Simulation summary

At the r²SCAN+rVV10 level, the reaction HfCl4 → HfCl3* + Cl* at a full inhibitor layer of butylphosphonic acid (bound by BuPO3H2 + OH* → PC4H10O3* + H2O; 3.3 per nm²), less one molecule per cell, on OH-terminated amorphous HfO2 (6.7 OH nm⁻²) (1.19 nm² periodic slab model) (remark: an unconfirmed saddle; one patch of a glass that a learned potential made) shows a net Bader charge of the reacting O atom at the TS of -1.30 e and a net Bader charge of the reacting Cl atom at the TS of -0.72 e. At the r²SCAN-D4//ωB97X-D3(BJ) level, the gas-phase dissociative ionization e⁻ + CClBr2 → CBr2⁺ + Cl + 2 e⁻ (remark: not checked against measurements) shows a thermodynamic threshold (T = 0 K) of 11.69 eV. According to scalar-relativistic Hartree-Fock, the isolated neutral H–He diatomic system (collision: head-on, energy: CM frame, electronic state: lowest found) (remark: not checked against measurements) has a classical turning point at 1 eV of 1.285 Å, a classical turning point at 3 eV of 0.886 Å, a classical turning point at 10 eV of 0.481 Å, a classical turning point at 30 eV of 0.2844 Å, a classical turning point at 100 eV of 0.1502 Å and a classical turning point at 300 eV of 0.0712 Å. According to PBE0-D3(BJ)/SMD//B3LYP-D4, the reaction of water with SiH(SiH3)2-Br (a cluster model for silicon previously etched with a halogen) that breaks the Si-Br bond in aqueous solution (model with 3 extra explicit waters, reacting associatively in pure water) (remark: this method missed its lab check; no saddle was found, so a constrained structure stands in for it) has a G(TS1) − G(separated reactants) for Si–O formation at 25 °C of 23.3 kJ/mol. At the LAK with a full core hole on r²SCAN geometries level, an O atom (of a hydroxyl; neighbours Ga at 1.92 Å (which has 5 O), In at 2.14 Å (6 O), In at 2.25 Å (6 O); H at 1.021 Å; 1.02 Å from the defect) at interstitial H (charge +1; as a hydroxyl; nearest metals Ga at 2.4 Å, In at 2.5 Å, Ga at 2.5 Å, In at 2.5 Å and In at 2.6 Å) in amorphous In-Ga-O with In:Ga = 3:1 (remark: such values missed their lab check; a learned potential made the glass; the structure isn't a minimum in HSE06) shows a chemical shift of the O K absorption edge onset vs. the same atom with the defect absent of 2.08 eV and an O K-edge XAS centroid shift vs. the same atom in the defect-free structure of 1.01 eV. According to HSE06 on r²SCAN+rVV10 geometries, perovskite SrHfO3 with 1 Nb for Hf and 1 N for O in 8 formula units (lowest arrangement found, stress-free, space group P1) (remark: not checked against measurements) has a calculated electronic band gap of 4.36 eV. At the r²SCAN+rVV10 level, Gd-doped tetragonal (P42/nmc) HfO2 with Gd on 6.25% of cation sites and compensating vacancies on 1.56% of O sites (polar-phase (111) in-plane lattice, ε_∥ = +3%, this phase in its lowest-energy epitaxial orientation, single quasirandom Hf30Gd2O63 supercell) (remark: not checked against measurements; the tetragonal cell is distorted, and is tetragonal only on average) shows an average high-frequency dielectric constant ε_∞ of 4.64. According to PBEsol ΔSCF on r²SCAN geometries, S substituting for O adjacent to H at an interstitial site in quartz (O2Si) (P3221, no. 154) (charge +1, atom: Si with 3 O at 1.59 to 1.60 Å and 1 S at 2.19 Å, 2.2 Å from the defect) (remark: such values missed their lab check; the frozen core may make Si's shifts 10 to 20% too large) has a Si 2p binding energy shift with respect to the pristine bulk of 1.09 eV. According to transition-state theory on r²SCAN+rVV10, the reaction Ru(tmm)(CO)3 → Ru(tmm)(CO)2* + CO (Ru(tmm)(CO)3 = tricarbonyl(trimethylenemethane)ruthenium) at a full inhibitor layer of aniline (bound by aniline + OH* → C6H6N* + H2O; 3.8 per nm²), less one molecule per cell, on non-crystalline RuO2 skin on Ru(0001) carrying 3.8 OH groups per nm² (native oxide of ruthenium, modelled) (1.57 nm² slab cell, gas phase at 10 Pa) (remark: not checked against measurements; from a constrained structure, not a true saddle; one patch of a glass that a learned potential made; the true top may be higher; with estimated vibrations) has a log₁₀ of the net reaction rate per surface site (s⁻¹) at 150 °C, side reactions ignored of -8.0, a log₁₀ of the net reaction rate per surface site (s⁻¹) at 250 °C, side reactions ignored of -6.7 and a log₁₀ of the net reaction rate per surface site (s⁻¹) at 350 °C, side reactions ignored of -5.8. According to transition-state theory on r²SCAN+rVV10, MoO2Cl2 adsorbed on a full inhibitor layer of aniline (bound by aniline → aniline*; 0.9 per nm²) on Al2O3 (amorphous, 7.2 surface F per nm²) (1.11 nm² periodic slab model) (remark: not checked against measurements; one patch of a glass that a learned potential made; the slab has a lower form; with estimated vibrations) has an Arrhenius desorption activation energy of the intact molecule at 400 °C of 0.94 eV, a log10 of the desorption prefactor of the molecularly adsorbed species in s⁻¹ at 400 °C of 17.2, a lg(k_des/s⁻¹), molecular desorption, T = 250 °C of 8.1, a lg(k_des/s⁻¹), molecular desorption, T = 400 °C of 10.1 and a lg(k_des/s⁻¹), molecular desorption, T = 550 °C of 11.4. According to r²SCAN, HfO2:(Y,Ta) in the polar Pca2₁ phase, on 6.25% and 6.25% of cation sites respectively (at zero stress, single quasirandom Hf28Y2Ta2O64 supercell without domain walls, tensor axes: 1 long axis, 3 along P (P = 0 in fluorite)) (remark: not checked against measurements) has an elastic modulus C11 of 370 GPa, an elastic modulus C22 of 407 GPa, an elastic modulus C33 of 398 GPa, an elastic modulus C23 of 131 GPa, an elastic modulus C13 of 108 GPa and an elastic modulus C12 of 142 GPa. According to transition-state theory on HSE06-D3(BJ)//r²SCAN+rVV10, the reaction SiH3CH3(g) → SiH3* + CH3* (dissociative adsorption) at two bonded surface atoms (bare Ge and bare Ge) on otherwise H-covered Ge(110) (1.36 nm² cell) (remark: r2SCAN+rVV10 missed its lab check on barriers) has a log10 of the rate in s⁻¹ per unoccupied site for gas-phase reactant at 1 Torr crossing the barrier at 300 °C of -8.8, a log10 of the rate in s⁻¹ per unoccupied site for gas-phase reactant at 1 Torr crossing the barrier at 400 °C of -7.3, a log10 of the rate in s⁻¹ per unoccupied site for gas-phase reactant at 1 Torr crossing the barrier at 500 °C of -6.1, a log10 of the surface reaction rate constant in s⁻¹, starting from the adsorbed state, at 300 °C of -2.9, a log10 of the surface reaction rate constant in s⁻¹, starting from the adsorbed state, at 400 °C of -0.7 and a log10 of the surface reaction rate constant in s⁻¹, starting from the adsorbed state, at 500 °C of 0.9. According to r²SCAN, Li diffusing by the vacancy mechanism in NZr (Fm-3m, no. 225) (on the Zr sublattice, in a pair with one Zr vacancy) (remark: this method missed its lab check) has an extrinsic diffusion activation energy (fixed vacancy concentration) of 3.39 eV. At the RPBE on rescaled PBEsol geometries level, the close-packed A-step edge (square microfacet) on the (111) face of CoSi2 (unreconstructed fluorite lattice, single-height step modelled by a stepped (112) surface, terraces 8.7 Å across capped by a whole Si-Co-Si triple layer, third most favourable edge in PBEsol with chemical potentials halfway between their limits, 4-coordinate Co as the most undercoordinated atom, 1 Si atom missing per repeat compared with the bulk and terraces) (remark: such dipoles came out smaller than the few measured ones) shows a step dipole per period along the edge (positive values lower the work function) of 0.643 D. At the DFT-LDA level, polar orthorhombic ZrO2 (Pca21) with clustered Ce dopants on 12.5% of the cation sites (Zr28Ce4O64 cell at zero stress, coherent polarization reversal in which polar layers become spacers and vice versa) (remark: not checked against measurements) shows a ferroelectric switching energy barrier of 14.8 meV per formula unit, an energy of the switched state relative to the initial state, with the dopant sites unchanged of 6.6 meV per formula unit and a P_sp (half the switching charge along c) of 46.0 μC/cm2. At the PBEsol ΔSCF on r²SCAN+rVV10 geometries level, a C atom (bonded to 3 H and C; 2.9 Å above the adsorbate-free surface's top heavy atom) of intact adsorbed AlEt3 on bare Cu(111) surface (adsorbate coverage of 1.14 per nm²) (remark: its lab check passed, but had no case like this) shows a C 1s core-level binding energy (CLBE, Fermi-level reference, aligned to one measured peak) of 284.23 eV.